{"formula": "NbO2F", "sg": "Cc", "xc": "r2SCAN+D3(BJ)", "minimum optical phonon frequency ω_min at the Γ point (imaginary modes negative) [1/cm]": 72.76}
{"formula": "W4S3Se5", "sg": "P3m1", "case": "+1.2% biaxial strain in the (0001) plane", "xc": "GFN1-xTB (tight binding)", "remark": "doubtful: it relaxed to a cell whose proportions differ from the given one's by over 8%", "minimum optical phonon frequency ω_min at the Γ point (imaginary modes negative) [1/cm]": 15.96}
{"formula": "Zn3HgSe2Te2", "sg": "Cm", "xc": "Stillinger-Weber (force field)", "minimum optical phonon frequency ω_min at the Γ point (imaginary modes negative) [1/cm]": 58.10}
{"formula": "InCuSiS4", "sg": "I-4", "case": "+1% (001) biaxial strain, out-of-plane dimension fixed", "xc": "r²SCAN", "minimum optical phonon frequency ω_min at the Γ point (imaginary modes negative) [1/cm]": 83.55, "one-third of the trace of the high-frequency dielectric tensor": 6.207, "polarization-averaged long-wavelength refractive index": 2.491}
{"formula": "AlIn2BAs4", "sg": "Amm2", "case": "+0.75% equibiaxial strain in (001)", "xc": "GGA-PBEsol", "minimum optical phonon frequency ω_min at the Γ point (imaginary modes negative) [1/cm]": 42.79}
{"formula": "NiLiCsF6", "sg": "P312", "case": "fixed CsLiPdF6 cell", "xc": "PET-OMAD-S (machine-learned potential)", "minimum optical phonon frequency ω_min at the Γ point (imaginary modes negative) [1/cm]": 47.25}
{"formula": "Al5N2P3", "sg": "R3m", "case": "-2.4% axial strain in the [11-20] direction", "xc": "r²SCAN", "minimum optical phonon frequency ω_min at the Γ point (imaginary modes negative) [1/cm]": 77.07}
{"formula": "AlZnMgCa", "sg": "F-43m", "case": "pressurized to 3 GPa", "xc": "LDA", "minimum optical phonon frequency ω_min at the Γ point (imaginary modes negative) [1/cm]": 129.9}
{"formula": "Sr2MnSnO6", "sg": "I4/m", "xc": "r²SCAN", "minimum optical phonon frequency ω_min at the Γ point (imaginary modes negative) [1/cm]": 30.77}
{"formula": "Cr6PdPtN2", "sg": "Fm-3m", "case": "+4.5% shear strain between [001] and [110]", "xc": "r²SCAN", "minimum optical phonon frequency ω_min at the Γ point (imaginary modes negative) [1/cm]": 103.5}
{"formula": "Au2SiSe3", "sg": "Cmc21", "xc": "PET-OMAD-S (machine-learned potential)", "minimum optical phonon frequency ω_min at the Γ point (imaginary modes negative) [1/cm]": 31.90}
{"formula": "Be3N2", "sg": "P63/mmc", "xc": "GGA-PBEsol", "minimum optical phonon frequency ω_min at the Γ point (imaginary modes negative) [1/cm]": 239.8, "κ_ph ∥ c at 300 K [W/mK]": 20.57}
{"formula": "Zn2CaBaGe2", "sg": "P-3m1", "xc": "r²SCAN", "minimum optical phonon frequency ω_min at the Γ point (imaginary modes negative) [1/cm]": 75.26}
{"formula": "27R-SiC", "case": "+0.8% equibiaxial strain in (0001)", "xc": "r²SCAN", "minimum optical phonon frequency ω_min at the Γ point (imaginary modes negative) [1/cm]": 103.3, "one-third of the trace of the high-frequency dielectric tensor": 6.651, "polarization-averaged long-wavelength refractive index": 2.579, "birefringence Δn (n_e − n_o)": 0.033, "lab value": "unstrained SiC (moissanite, P63mc): size of the birefringence 0.043 (synthetic); unstrained SiC (phase not stated): electronic permittivity 6.7 (approximate); unstrained SiC (β): refractive index 2.63 (red light)"}
{"formula": "LiCsI2", "sg": "P4/nmm", "case": "-1.5% axial strain in the [001] direction", "xc": "GAM", "minimum optical phonon frequency ω_min at the Γ point (imaginary modes negative) [1/cm]": 10.74, "one-third of the trace of the high-frequency dielectric tensor": 3.049, "polarization-averaged long-wavelength refractive index": 1.746, "birefringence Δn (n_e − n_o)": -0.028}
{"formula": "ZnMg2As2", "sg": "P3m1", "case": "-2.25% equibiaxial strain in (0001)", "xc": "GGA-PBEsol", "minimum optical phonon frequency ω_min at the Γ point (imaginary modes negative) [1/cm]": 95.68, "average κ_L at 300 K [W/mK]": 2.304, "κ_L (⊥ c, 300 K) [W/mK]": 2.673, "κ_ph ∥ c at 300 K [W/mK]": 1.565, "directionally averaged lattice thermal conductivity at 300 K without isotope scattering [W/mK]": 2.331}